DFT results

Within r2SCAN meta-GGA, Pb₇GaTi₈O₂₄ (space group No. 99) is found to have a D_calc of 7.14 g/cm3, an energy relative to competing phases of 52 meV/atom and a cohesion energy of 5.73 eV/atom.
Within r²SCAN+U, Cu23MnO24 (space group P-1) is found to have a D_calc of 6.10 g/cm3 and an energy relative to competing phases of 24 meV/atom.